Simulation summary

DFT-r2SCAN gives Cl_{S} (site 1 of 3) in ordered ZnS0.5Se0.5 (space group Cm, No. 8) (1 out of 9) an a of 6.823 Å, a lattice constant b of 3.940 Å, a length of lattice vector c of 19.42 Å, an average distance from the dopant site to its 4 nearest neighbors of 2.582 Å and a volume change per atom of 2.283 %. DFT-r2SCAN gives LaRhNiSnSb (space group P4/nmm, No. 129) an a of 4.438 Å and a length of lattice vector c of 10.49 Å. DFT-PBEsol gives Na_{Ni} in BaNiO3 (space group P6_3mc, No. 186) (1 out of 6) an a of 5.562 Å, a length of lattice vector c of 4.964 Å, an average distance from the dopant site to its 6 nearest neighbors of 2.237 Å and a volume change per atom of 2.664 %. DFT-r2SCAN predicts that Zn_{In} in U2Co2In (space group P4/mbm, No. 127) (16.7% Zn substitution) has an a of 7.345 Å, a length of lattice vector c of 3.249 Å, an average distance from the dopant site to its 14 nearest neighbors of 3.055 Å and a volume change per atom of -1.151 %.